Simulation summary

| compound | case | functional | remark | result |
|---|---|---|---|---|
| rock salt AlN with B on 16.7% of the cation sites | stress-free, one quasi-random Al40B8N48 cell | r²SCAN | not checked against measurements | a-axis length 4.047 Å |
| a-SiO2 (4.1 Si-CH3/nm²) | surface Si atom (bonded to 2 O and C; 1.8 Å below the adsorbate-free surface's top heavy atom) beside reacted atomic H (turned into CH4 (with CH3 from the slab, with no bond to the surface)), at a coverage of 0.69/nm² | PBEsol ΔSCF on r²SCAN+rVV10 geometries | its lab check passed, but had no case like this; one small patch, and a learned potential made the glass; other products may be lower | Si 2p3/2 binding energy (referenced to the vacuum level of the adsorbate-free surface, calibrated to one measured line) 106.76 eV; EB(Si 2p3/2) − EB(substrate Si 2p3/2) -1.07 eV |